Calculations on BaPdRhO6 (space group P312, No. 149) with r²SCAN yield a volume of 15.0 Å³ per atom.